DFT results

1. interstitial H in amorphous In-Ga-Zn oxide (In:Ga:Zn = 5:1:3), mean over samples: DD-PBE0 + transition-state theory with r2SCAN prefactors (remark: a learned potential made the glass; the activation energy is too high, to judge by measurements) log10 of the defect's diffusivity in cm²/s (charge +1, at 100 °C) -19.9, log10 of the defect's diffusivity in cm²/s (charge +1, at 200 °C) -15.9, log10 of the defect's diffusivity in cm²/s (charge +1, at 300 °C) -13.3, log10 of the defect's diffusivity in cm²/s (charge +1, at 400 °C) -11.5
2. bare Co(0001), C atom (in CO; bonded to O, and to 3 Co of the surface) of reacted Mo(CO)6 (split into C5MoO5 (on Co) and CO (on Co)), coverage 1.19 per nm²: r2SCAN ΔSCF on r2SCAN+rVV10 geometries (remark: its lab check passed, but had no case like this; other products may be lower) core-level C 1s binding energy (from the Fermi level, calibrated to one measured line) 285.22 eV
3. amorphous Si3N4 with 4.3 NH2 and 4.3 NH per nm², reaction triazole → C2H2N3* + H* (by N-H scission, opening one of the surface's Si-N bonds; triazole = 1,2,4-triazole), 1.16 nm² cell: r2SCAN+rVV10 (remark: not checked against measurements; its edge-sharing tetrahedra may be unusually reactive; one patch of a glass that a learned potential made; the slab has a lower form) reaction energy (from the separated reactants to the adsorbed products) -0.95 eV
4. Re2Al intermetallic (I4/mmm), Re antisite on the Al site (Re_Al): PBEsol + defect scattering theory (remark: not checked against measurements) residual resistivity in the dilute limit (averaged over directions) 21.0 μΩ cm per at.%
5. dissociative electron attachment to gas-phase RhH3 yielding H⁻ and RhH2: ωB97M-V//ωB97X-D3(BJ) (remark: not checked against measurements) thermochemical threshold energy at 0 K 2.04 eV
6. CuAl (C2/m), Co on Al's site, the 2d Al site, cell with β = 125°: r²SCAN (remark: it's magnetic in only some functionals) relaxation volume (240-site supercell) -3.0 Å³, distance from the defect atom to the nearest Cu atom 2.39 Å, Bader charge of the Co defect atom -0.47 e, local magnetic moment of the Co defect atom along the cell's 1.51 μB
7. Mo(HF)(NH)F2 adsorbed on Mo/N-terminated β-Mo2N(001): rev-vdW-DF2 (remark: some starts fell apart, so it may be short-lived) net Bader charge on the adsorbate -0.89 e, work function change on adsorption (one adsorbate per 1.08 nm²) 0.46 eV, highest harmonic wavenumber of the adsorbate 3367 cm-1
8. amorphous Al2O3 with 7.2 OH/nm², Mo(C6H6)2 adsorbed on a full inhibitor layer of (dimethylamino)trimethylsilane (bound by SiMe3(NMe2) + H* → SiC3H9* + C2H7N; 2.7 per nm²), less one molecule per cell,, 10 Pa gas pressure, 1.11 nm² cell: transition-state theory on r2SCAN+rVV10 (remark: not checked against measurements; a structure isn't fully relaxed; one patch of a glass that a learned potential made; the slab has a lower form; with estimated vibrations) log10 of the equilibrium fractional coverage by the intact molecule, ignoring reactions (250 °C) -3.7
9. CH3CCHCCH2 adsorbed on the Al/Rh termination of RhAl(110): RPBE//rev-vdW-DF2 (remark: the same calculation in rev-vdW-DF2 missed its lab check) formation energy (against CH4(g) and H2(g)) 6.84 eV
10. hydrogenated amorphous silicon nitride (SiN:H) with 20% H: r2SCAN+rVV10 (remark: the glass is a bond-switching model) calculated gap with tail states 4.19 eV
11. Si4O5N2 on (001)-oriented Si, Si atom (bonded to 3 Si at 2.36 to 2.41 Å; 2.3 Å from the defect's centre; 3.2 Å into the Si from the interface) at a Si vacancy (charge 0; 1.8 Å into the Si from the interface) in a stack: r2SCAN ΔSCF on HSE06 geometries (remark: atoms' shifts narrowly missed their lab check; one small model of the interface; atoms move off their sites; the frozen core made Si's shifts 12% too large in test molecules) core-level Si 2p binding-energy shift (relative to the mean line inside the Si without the defect) -0.91 eV
12. V_C near the interface of SiO2 on the polar faces of 4H-SiC, distance 5.8 Å into the 4H-SiC layer from interface 2, 4H-SiC C-face (000-1) / SiO2, site with 4 bonds to Si: r²SCAN (remark: one site in one model; the same calculation in HSE06 missed its lab check) transition level above valence band of 4H-SiC (+2/+1) 1.16 eV, transition level above valence band of 4H-SiC (+1/0) 1.42 eV, transition level above valence band of 4H-SiC (0/-2) 2.24 eV
13. α-cristobalite SiO2(101) slab with a surface concentration of 4.9 F atoms per nm², ligand transfer F* + BBr3 → Br* + BFBr2, which hands Br to a top Si atom (originally bonded to 3 O and 1 F), surface area of 1.63 nm² per cell: transition-state theory on rev-vdW-DF2//r2SCAN+rVV10 (remark: r2SCAN+rVV10 missed its lab check on barriers) log10 of the rate of crossing the barrier in s⁻¹ (from the gas at 1 Torr, per free site, 150 °C) -13.0, log10 of the rate of crossing the barrier in s⁻¹ (from the gas at 1 Torr, per free site, 250 °C) -10.5, log10 of the rate of crossing the barrier in s⁻¹ (from the gas at 1 Torr, per free site, 350 °C) -8.7, log10 of the rate constant of crossing the barrier in s⁻¹ (from the adsorbed state, 150 °C) -4.2, log10 of the rate constant of crossing the barrier in s⁻¹ (from the adsorbed state, 250 °C) -1.2, log10 of the rate constant of crossing the barrier in s⁻¹ (from the adsorbed state, 350 °C) 0.9
14. GaN (gallium nitride), F interstitial defect (F_i), charge 0, spin 1/2, about Cs symmetry, nucleus: N with 3 Ga at 1.88 to 1.95 Å and 1 F at 2.14 Å, with the most spin: HSE06 (remark: this charge is never the stable one) principal ¹⁴N hyperfine value (smallest in size) -6.75 MHz, principal ¹⁴N hyperfine value (middle in size) -6.92 MHz, principal ¹⁴N hyperfine value (largest in size) 110 MHz, core-polarization part of the isotropic ¹⁴N hyperfine coupling -39.9 MHz
15. a-Al2O3 on a-InGaZnO4, O atom (bonded to 3 Al at 1.78 to 1.82 Å; 2.9 Å from the defect's centre; 1.5 Å into the amorphous Al2O3 from the interface) at an O vacancy with added N (charge 0; spin moment 1 μB; 0.6 Å into the amorphous InGaZnO4 from the interface) in a stack: PBEsol ΔSCF on HSE06 geometries (remark: atoms' shifts narrowly missed their lab check; one small model of the interface; the mean of any spin-split line; the band offset between the layers probably has the wrong sign) core-level O 1s binding-energy shift (relative to the mean line inside the amorphous InGaZnO4 without the defect) 1.11 eV
16. clean RuAl(110), C atom (bonded to 2 H, C and Zn, and to Ru of the surface; one of 2 alike) of intact adsorbed ZnEt2, 1.00 nm⁻² coverage: PBEsol ΔSCF on r2SCAN+rVV10 geometries (remark: its lab check passed, but had no case like this; at best metastable, as a reacted form is lower) core-level C 1s binding energy (from the Fermi level, calibrated to one measured line) 283.82 eV
17. a-GaZnO (Ga:Zn = 1:2), Ga atom (bonded to 4 O; 3.46 Å from the defect) at an O vacancy (charge 0; the missing O was bonded to 1 Ga and 2 Zn; nearest metals Zn at 1.4 Å, Ga at 1.5 Å, Zn at 2.2 Å, Ga at 3.2 Å and Ga at 3.5 Å): HSE06 on r2SCAN geometries (remark: such values missed their lab check; a learned potential made the glass) quadrupole coupling C_Q of ⁷¹Ga -10.4 MHz
18. bond-breaking step that turns adsorbed HCN into adsorbed CH plus nitrogen adatom on Al/Sc-terminated Al3Sc(111): harmonic transition-state theory on optB88-vdW//rev-vdW-DF2 (remark: the same calculation in rev-vdW-DF2 missed its lab check on barriers) log10 of the forward rate constant in s⁻¹ (200 °C) 8.0, log10 of the forward rate constant in s⁻¹ (300 °C) 9.0, log10 of the forward rate constant in s⁻¹ (400 °C) 9.6, log10 of the backward rate constant in s⁻¹ (300 °C, per site at unit coverages) 3.0, log10 of the reaction probability per collision from the gas (300 °C) 0.0
19. an isolated pair of neutral Pd and Ag atoms, lowest electronic state found, spin-unrestricted: scalar-relativistic ωB97M-V (remark: unlike r2SCAN's) net number of unpaired spins (1 Å apart) 3
20. gaseous RuMeCl3⁻, doublet, anion of: trichloro(methyl)ruthenium: ωB97X-D3(BJ) (remark: a ground state's spin is unsure) zero-point energy 1.070 eV, lowest harmonic wavenumber 79 cm-1, highest harmonic wavenumber 3139 cm-1
21. isolated Rb⁰–Lu⁰ atom pair, minimum-energy electronic state among those found: scalar-relativistic r2SCAN energy of the next electron configuration found above the lowest (0.4 Å apart) 0.32 eV, energy of the next electron configuration found above the lowest (0.45 Å apart) 0.47 eV, energy of the next electron configuration found above the lowest (0.5 Å apart) 0.08 eV, energy of the next electron configuration found above the lowest (0.6 Å apart) 0.58 eV, energy of the next electron configuration found above the lowest (0.7 Å apart) 0.50 eV, energy of the next electron configuration found above the lowest (0.8 Å apart) 0.85 eV
22. wurtzite CdS (P63mc), interstitial B: HSE06 (remark: a lower state may be missing; this method missed its lab check) transition level above valence band (+3/+1) 1.48 eV, transition level below conduction band (+3/+1) 0.74 eV, transition level above valence band (+1/0) 2.12 eV, transition level below conduction band (+1/0) 0.11 eV
23. the fcc Cu(111) / B20 PdAl(001) junction, listed from the bottom up, matched at 17:4 surface cells, strained by up to 1.7%, each crystal's close-packed rows turned from the last one's by 5°: r²SCAN (remark: an idealized interface) net Bader charge per area of the lower Cu -1.8 e/nm², net Bader charge per area of the upper PdAl 1.8 e/nm²
24. one Ti atom on suspended single-layer 1H-MoSe2 with a vacancy cluster of one Mo plus its six nearest-neighbour Se atoms: rev-vdW-DF2 on r2SCAN+rVV10 geometries (remark: the same calculation in r2SCAN+rVV10 missed its lab check; the empty opening is metastable) binding energy (at its deepest site, against the free atom, positive if bound) 7.51 eV, energy relative to an adatom on the pristine sheet (at its deepest site) -5.34 eV